First-principles data

Q: What does r2SCAN+rVV10 give for Rh3Ni3Ru2Al8 (space group P4mm)?
A: The electronic DOS in a window of about ±0.4 eV centered on the Fermi energy is 0.287 states/eV per atom and the ΔE relative to the P4/mmm ordered structure (50% unlike pairs) is -7.554 meV atom⁻¹.

Q: What does vdW-DF2 give for La2IrO5 (space group I4/m) (at 10 GPa)?
A: The electronic DOS in a window of about ±0.4 eV centered on the Fermi energy is 0.559 states/eV per atom.

Q: What does DFT-LDA give for Hf4InC3 (space group P6_3/mmc)?
A: The electronic DOS in a window of about ±0.4 eV centered on the Fermi energy is 0.218 states/eV per atom.

Q: What does rVV10 give for HfTaW6S12Se4 (space group Imm2)?
A: The electronic DOS in a window of about ±0.4 eV centered on the Fermi energy is 0.203 states/eV per atom.

Task: estimate the DFT (PBEsol) result for NbVPd10 (space group C2/m).
Answer: electronic DOS in a window of about ±0.4 eV centered on the Fermi energy 0.841 states/eV per atom, spin polarization around the Fermi energy 16.42 % and highest spin magnetic moment among all atomic sites 0.854 μB

Task: estimate the PBEsol+SOC result for CrAsSiO (space group Pmmn) (spins parallel) (remark: doubtful).
Answer: electronic DOS in a window of about ±0.4 eV centered on the Fermi energy 0.360 states/eV per atom

Q: What does LAK give for GeZnO2 (space group P4mm)?
A: The electronic DOS in a window of about ±0.4 eV centered on the Fermi energy is 0.143 states/eV per atom.

Q: What does DFT (PBEsol) give for MoWCoNi2Si4 (space group C2) (at 16 GPa)?
A: The electronic DOS in a window of about ±0.4 eV centered on the Fermi energy is 0.482 states/eV per atom.

Task: estimate the r2SCAN meta-GGA result for CrPt12Zn3 (space group P4/mmm).
Answer: electronic DOS in a window of about ±0.4 eV centered on the Fermi energy 0.796 states/eV per atom, spin polarization around the Fermi energy 13.19 % and highest spin magnetic moment among all atomic sites 3.017 μB

Task: estimate the r2SCAN+D3(BJ) result for W2Re2S5Te3 (space group P3m1) (+2% biaxial strain in the (0001) plane, other dimensions held).
Answer: electronic DOS in a window of about ±0.4 eV centered on the Fermi energy 0.402 states/eV per atom, energy relative to the unstrained structure 10.21 meV atom⁻¹ and ⟨σ∥⟩ (tension positive) 3.845 GPa

Task: estimate the DFT (PBEsol) result for NbTiCo10 (space group R-3).
Answer: electronic DOS in a window of about ±0.4 eV centered on the Fermi energy 1.228 states/eV per atom, spin polarization around the Fermi energy -33.84 % and highest spin magnetic moment among all atomic sites 1.302 μB

Task: estimate the r2SCAN meta-GGA result for TiCr2AlC2 (chromium titanium aluminum carbide) (space group P6_3/mmc) (+3.38% shear strain between [11-20] and [0001]).
Answer: electronic DOS in a window of about ±0.4 eV centered on the Fermi energy 0.507 states/eV per atom, spin polarization around the Fermi energy 30.73 % and highest spin magnetic moment among all atomic sites 1.566 μB